Crystal, Symmetry, System, Functional, Remark, Result
A-La₂O₃, -, "N_O-N_O, charge +1, spin 1/2, on the O site with 6 La at a mean 2.73 Å and the O site with 4 La at a mean 2.39 Å, about Cs symmetry, nucleus: La with 6 O at 2.33 to 2.73 Å and 1 N at 2.91 Å, 2.91 Å from the atom with the most spin, mean of 2 alike", r2SCAN on HSE06 geometries, this charge is never the stable one, spin-up minus spin-down electron count in the atom's Voronoi cell 0.006 electrons
alpha-Al₂O₃, "R3̄c, #167", "Ir_Al defect, charge +3, spin 3/2, about C3 symmetry, nucleus: Ir with 6 O at 1.87 to 1.94 Å, part of the defect and with the most spin", PBEsol on HSE06 geometries, -, spin-up minus spin-down electron count in the atom's Voronoi cell 1.341 electrons
4H-SiC, -, "vanadium substituting for silicon neighboring chlorine substituting for carbon, 4H polytype, charge 0, spin 1, on the quasi-cubic site of C and the quasi-cubic site of Si, about Cs symmetry, nucleus: Si with 4 C at 1.84 to 1.93 Å, 2.7 Å from the atom with the most spin, mean of 2 alike", DD-PBE0 on HSE06 geometries, -, spin-up minus spin-down electron count in the atom's Voronoi cell 0.019 electrons
monoclinic ZrO₂, "P2₁/c, #14", "Ti_Zr-Si_Zr, charge -1, spin 1/2, about C1 symmetry, nucleus: Zr with 7 O at 2.06 to 2.29 Å, 3.34 Å from the atom with the most spin", HSE, -, spin-up minus spin-down electron count in the atom's Voronoi cell 0.003 electrons; integrated s spin density inside the atomic PAW sphere 0.001 electrons; integrated d spin density inside the atomic PAW sphere 0.002 electrons
zincblende GaP, -, "As_Ga defect, charge -1, spin 1/2, about C3v symmetry, nucleus: P with 4 Ga at 2.36 Å, 5.91 Å from the atom with the most spin, mean of 6 alike", PBEsol on HSE06 geometries, a mean over unlike nuclei or directions, spin-up minus spin-down electron count in the atom's Voronoi cell 0.006 electrons
diamond cubic Si, -, "Zn_Si-Se_Si, charge +1, spin 1/2, about Cs symmetry, nucleus: Si with 3 Si at 2.32 to 2.35 Å and 1 Zn at 2.40 Å, with the most spin, mean of 2 alike", PBEsol on HSE06 geometries, probably depends on the cell's size, spin-up minus spin-down electron count in the atom's Voronoi cell 0.090 electrons
tetragonal GeO₂, -, "Fe_Ge defect, charge 0, spin 1, about D2h symmetry, nucleus: Fe with 6 O at 1.87 to 1.88 Å, part of the defect and with the most spin", PBEsol on HSE06 geometries, -, spin-up minus spin-down electron count in the atom's Voronoi cell 1.631 electrons
alpha-GaN, -, "Pt_Ga defect, charge +2, spin 1/2, about Cs symmetry, nucleus: Pt with 4 N at 1.96 to 1.98 Å, part of the defect and with the most spin", DD-PBE0 on HSE06 geometries, -, spin-up minus spin-down electron count in the atom's Voronoi cell 0.402 electrons
monoclinic HfO₂, "P2₁/c, #14", "Be_Hf defect, charge -1, spin 1/2, about C1 symmetry, nucleus: Hf with 7 O at 2.02 to 2.25 Å, 4.23 Å from the atom with the most spin", r2SCAN on HSE06 geometries, this charge is never the stable one, spin-up minus spin-down electron count in the atom's Voronoi cell 0.008 electrons
rutile TiO₂, "P4₂/mnm, #136", "v_O-Ga_Ti, charge 0, spin 1/2, about C1 symmetry, nucleus: Ti with 6 O at 1.86 to 2.03 Å, 2.83 Å from the atom with the most spin", DD-PBE0 on HSE06 geometries, the defect's images may have set the spin's place, spin-up minus spin-down electron count in the atom's Voronoi cell 0.110 electrons
zinc-blende GaAs, F-43m, "Zr on Ga's site, charge 0, spin 1/2, about D2 symmetry, nucleus: Ga with 4 As at 2.44 to 2.45 Å, 8.04 Å from the atom with the most spin, mean of 4 alike", r2SCAN on HSE06 geometries, another electronic state than HSE06's, spin-up minus spin-down electron count in the atom's Voronoi cell 0.002 electrons
quartz (SiO₂), "P3₂21, #154", "Kᵢ-Al_Si, charge +1, spin 1/2, about C1 symmetry, nucleus: Si with 4 O at 1.59 to 1.67 Å, 1.67 Å from the atom with the most spin", DD-PBE0 on HSE06 geometries, "HSE06, which gave the structure, may spread the hole too far", spin-up minus spin-down electron count in the atom's Voronoi cell -0.006 electrons
wurtzite AlN, P63mc, "Zr on Al's site next to a vacancy of Al, charge 0, spin 1, about Cs symmetry, nucleus: Zr with 5 N at 1.95 to 2.57 Å, part of the defect, 4.27 Å from the atom with the most spin", r2SCAN on HSE06 geometries, -, spin-up minus spin-down electron count in the atom's Voronoi cell 0.006 electrons
beta-Si3N4, P63/m, "Pb on Si's site, charge -1, spin 1/2, about Cs symmetry, nucleus: Si with 4 N at 1.66 to 1.76 Å, 3.22 Å from the atom with the most spin, mean of 2 alike", HSE, this charge is never the stable one, spin-up minus spin-down electron count in the atom's Voronoi cell 0.006 electrons; integrated p spin density inside the atomic PAW sphere 0.002 electrons; integrated d spin density inside the atomic PAW sphere 0.002 electrons
cubic Y₂O₃, -, "v_Y-Hf_Y, charge -1, spin 1/2, on the Y site with 6 O at a mean 2.28 Å and the Y site with 6 O at a mean 2.28 Å, about C1 symmetry, nucleus: Y with 6 O at 2.11 to 2.40 Å, 2.4 Å from the atom with the most spin", PBEsol on HSE06 geometries, this charge is never the stable one, spin-up minus spin-down electron count in the atom's Voronoi cell -0.006 electrons
antiferrodistortive SrTiO₃, -, "Au_Ti defect, charge -2, spin 1/2, about C1 symmetry, nucleus: Ti with 6 O at 1.81 to 2.03 Å, 3.92 Å from the atom with the most spin", DD-PBE0 on HSE06 geometries, this charge is never the stable one; some of the distortion may be the host's own, spin-up minus spin-down electron count in the atom's Voronoi cell 0.026 electrons
monoclinic Ga₂O₃, -, "v_O-Li_Ga, charge +2, spin 1, on the Ga site with 4 O at a mean 1.84 Å and the O site with 3 Ga at a mean 1.91 Å, about Cs symmetry, nucleus: Ga with 6 O at 1.92 to 2.06 Å, 2.02 Å from the atom with the most spin, mean of 2 alike", HSE, -, spin-up minus spin-down electron count in the atom's Voronoi cell -0.006 electrons; integrated s spin density inside the atomic PAW sphere -0.003 electrons; integrated p spin density inside the atomic PAW sphere -0.006 electrons
cassiterite (SnO₂), -, "Zn_Sn-Sb_Sn, charge 0, spin 1/2, about Cs symmetry, nucleus: Sn with 6 O at 2.01 to 2.08 Å, 4.69 Å from the atom with the most spin", HSE, -, spin-up minus spin-down electron count in the atom's Voronoi cell 0.000 electrons
ordered Hf₀.₅Zr₀.₅O₂, "Pc, #7", "W_Hf-La_Hf, polar orthorhombic phase, Hf and Zr in alternate (001) planes, charge -2, spin 3/2, about C1 symmetry, nucleus: W with 6 O at 2.07 to 2.19 Å, part of the defect and with the most spin", r2SCAN on HSE06 geometries, -, spin-up minus spin-down electron count in the atom's Voronoi cell 2.122 electrons
wurtzite ZnO, P63mc, "Mo on Zn's site, charge +2, spin 1, about C3v symmetry, nucleus: Mo with 5 O at 1.91 to 2.19 Å, part of the defect and with the most spin", PBEsol on HSE06 geometries, -, spin-up minus spin-down electron count in the atom's Voronoi cell 1.499 electrons